Crystal, Space group, Case, Theory, Result
La₃Sb₅O₁₂, I-43m, -, MACE-MPA-0 (machine-learned potential), average volume per atom 18.2 Å³/atom
rhombohedral perovskite BiAlO₃, -, "(0001) biaxial strain, ε∥ = +2%, ε⊥ = 0", DFT (PBE), "elastic strain energy 10.77 meV per atom; average in-plane normal stress (+ tensile, − compressive) 7.197 GPa"